Pb₄Se₃Te, sheet by DFT (PBE) (remark: doubtful: the cell and its end members may not have kept one structure) => energy of mixing from PbSe and PbTe as such sheets 16.66 meV/atom
cubic ruthenium diselenide(001) slab, 5.9 Å film by DFT (PBEsol) => electron affinity 4.41 eV
AlAs₂Ga₂P(11-20) slab [P3m1], 4.0 Å film by DFT (PBEsol) => ionization potential 5.48 eV
LiNi2Sn [Fm-3m], (110) surface, 4.2 Å film by DFT-LDA (remark: doubtful) => density of states within about 0.2 eV of the Fermi level 0.477 states/eV per atom